{"formula": "In3GaAs4", "sg": "P-43m", "xc": "SCAN", "cell volume per atom [Å^3/atom]": 26.7}